DFT results

When Si₂CGe (P3m1) is calculated with PBEsol, the DOS within ~0.4 eV of E_F is 0.227 states/eV per atom.

We ran PBEsol on a substitutional Sn impurity at the Mo site (Sn_Mo) in MoTiN₂ (P6̄m2) (doped with 12.5% tin) and found that its DOS within ~0.4 eV of E_F is 0.483 states/eV per atom.

When a substitutional Li impurity at the Ge site (Li_Ge) in GST124 (GeSb₂Te₄) (R3̄m) (site fraction 1/4) is calculated with PBEsol, the DOS within ~0.4 eV of E_F is 0.424 states/eV per atom.

When Ti₃NbSi₄ (Pmmm) (biaxially strained by +1% in the ordered crystal's own (001) plane) is calculated with PBE, the DOS within ~0.4 eV of E_F is 0.604 states/eV per atom.

When a neutral Sn-site vacancy (V_Sn) in SnLaLiP₂ (Pmmm) (supercell of 30 atoms) is calculated with AM05, the DOS within ~0.4 eV of E_F is 0.316 states/eV per atom.

When Hf substituting for Ta (site 2 of 2) in TiTa2NbC4 (P2/m) (12.5% Hf) is calculated with PBEsol, the DOS within ~0.4 eV of E_F is 0.321 states/eV per atom.

We ran LAK on a neutral Sb-site vacancy (V_Sb) in antimony arsenide (SbAs) (R3m) (supercell of 32 atoms) and found that its DOS within ~0.4 eV of E_F is 0.258 states/eV per atom.

We ran LDA on Pd substituting for Au in Li2AuGe (F-43m) (1 in 8) (remark: doubtful: the k-mesh, or the interpolation on it, may be too coarse) and found that its DOS within ~0.4 eV of E_F is 0.258 states/eV per atom.

We ran PBEsol on Ti₂P (P31m) (remark: doubtful) and found that its DOS within ~0.4 eV of E_F is 0.741 states/eV per atom.

When the neutral F interstitial (Fᵢ) in Hf₂SSeTe₂ (P3m1) (supercell of 24 atoms) is calculated with LDA, the DOS within ~0.4 eV of E_F is 0.195 states/eV per atom.

When NiAs-type SnPt (P6₃/mmc) is calculated with TPSS, the DOS within ~0.4 eV of E_F is 0.380 states/eV per atom.

When a neutral N interstitial in 2H-NbS2 (P63/mmc) (24-atom cell) is calculated with GFN1-xTB (tight binding) (remark: doubtful: it relaxed to a cell whose proportions differ from the given one's by over 8%), the DOS within ~0.4 eV of E_F is 0.723 states/eV per atom.

We ran r2SCAN on a substitutional O impurity at the N site (O_N) (site 2 of 2) in Hf₅C₂N₃ (C2/m) (site fraction 1/9) and found that its DOS within ~0.4 eV of E_F is 0.226 states/eV per atom.

We ran PW91 on a substitutional B impurity at the C site (B_C) in NbTiC₂ (R3̄m) (doped with 12.5% boron) and found that its DOS within ~0.4 eV of E_F is 0.310 states/eV per atom.

When WMn₃Co₄P₄ (Pm) is calculated with PBE, the DOS within ~0.4 eV of E_F is 0.575 states/eV per atom, the spin polarisation near the Fermi level is -9.46 %, the max. atomic spin moment m_s is 2.917 Bohr magnetons and the enthalpy of mixing ΔH_mix from the Pnma end members CoWP and CoMnP is 12.21 meV/atom.

We ran WC on CsCl-type InY and found that its DOS within ~0.4 eV of E_F is 0.630 states/eV per atom.